DFT results

According to DFT (r2SCAN), KLaTc2O6 (Fm-3m) has a net spin moment of 0.00 μB per atom. At the DFT (r2SCAN) level, Mn$_4$FeCo$_7$Si$_4$ (Pmm2) shows a site magnetic moment (max.) of 3.23 μB, a magnetisation μ$_{0M}$ of 1.25 T and an absolute DOS spin polarization at E$_F$ of 100 %. According to DFT (PBE), BaAu (Pm-3m) has a volumetric mass density of 8.55 g/cm3, an energy above the convex hull of competing phases of 33 meV/atom, a cohesive energy per atom of 3.18 eV atom⁻¹ and a density of states at the Fermi level of 0.86 per eV per atom. At the DFT (r2SCAN) level, Y$_2$NiZnSi$_2$ (Pmm2) shows a calculated bandgap energy of 0.00 eV. According to DFT (r2SCAN), Hg$_2$MoO$_5$ (P$\bar{1}$) has a formation energy of -1.25 eV atom⁻¹. According to DFT (r2SCAN), ZrTaCo$_2$H$_6$ (Amm2) has a formation energy of -0.26 eV atom⁻¹. At the DFT (PBE) level, GdMoB$_3$ (P2$_1$/m) shows a formation energy of -0.58 eV atom⁻¹. At the hybrid DFT (HSE06) level, mercuric fluoride (HgF$_2$) (P4/nmm) shows a calculated smallest valence-to-conduction band separation at the same k-point of 3.21 eV. At the hybrid DFT (HSE06) level, NaLuCdTe$_3$ (R3m) shows a net spin moment of 0.00 μB per atom. According to r2SCANh, BC$_2$N (Pmmn) has an atomic volume of 9.2 Å^3/atom. According to DFT (PBEsol), Nb$_5$B$_2$P (I4/mcm) has an atomic volume of 13.6 Å^3/atom. According to DFT (r2SCAN), cubic perovskite rubidium magnesium fluoride has a formation energy of -3.56 eV atom⁻¹. At the PBEsol+DMFT at 600 K with a fixed double counting, paramagnetic level, YCo5 (Cmmm) (double counting: fixed, kelvin: 600) shows a paramagnetic DMFT band gap of 0.0 eV, a m*/m$_{band}$ (DMFT) of 2.2, a Sommerfeld parameter γ per f.u. in dynamical mean-field theory (DMFT) of 87.5 mJ/(mol K²), a largest long-time local moment (z component, paramagnetic DMFT) of 0.8 μB and a largest DMFT instantaneous on-site magnetic moment (z component) of 1.60 μB. According to r2SCAN+U, BaFe2O4 (Cc) has a site magnetic moment (max.) of 3.69 μB, a magnetisation μ$_{0M}$ of 0.00 T and a FM stabilisation energy against the most favourable competing order of -319 meV per magnetic atom. Experiment gives BaFe2O4 (Cmc21) an ordered moment of 4.58 μB (for Fe). At the DFT (r2SCAN) level, orthorhombic lithium thioindate shows a highest hole effective mass in any crystal direction of 2.03 m₀, a DOS effective mass m$_d$* for holes of 2.45 m₀, an energy separation to the next band at the valence band maximum of 0.01 eV and a minimum splitting between the top two valence bands near the VBM of 0.00 eV. According to DFT (r2SCAN), MgMoB4 (P6/mmm) has a formation energy of -0.32 eV atom⁻¹.